Calculated properties

## ordered AlAs0.5Sb0.5 [R3m], (10-10) in-plane biaxial strain of +2.4%
revPBE+D3(BJ) results
lowest optical phonon at the zone centre (negative if imaginary): 59.93 cm⁻¹

## Na3As-type Na3Sb, +2% axial strain in the [1-100] direction
DFT-PBEsol results
lowest optical phonon at the zone centre (negative if imaginary): 42.54 cm⁻¹

## LiMg2Pt [Fm-3m], (001) in-plane biaxial strain of -0.5%
DFT-PBEsol results
lowest optical phonon at the zone centre (negative if imaginary): 164.1 cm⁻¹

## ZnGeN2 [R3m]
PBE+D3 results
lowest optical phonon at the zone centre (negative if imaginary): 117.2 cm⁻¹

## ordered Ge0.25Si0.75 [P3m1], (0001) in-plane biaxial strain of -1.5%
DFT (r2SCAN) results
lowest optical phonon at the zone centre (negative if imaginary): 95.16 cm⁻¹

## ScVMo2 [P2/m], +3% biaxial strain in the (010) plane
DFT-PBEsol results
lowest optical phonon at the zone centre (negative if imaginary): 121.0 cm⁻¹

## Ba2ZrNbO6 [P4/mmm]
MACE-MPA-0 (machine-learned potential) results
lowest optical phonon at the zone centre (negative if imaginary): 74.11 cm⁻¹

## LiZnAlF6 [P312]
PW91 results
lowest optical phonon at the zone centre (negative if imaginary): 138.7 cm⁻¹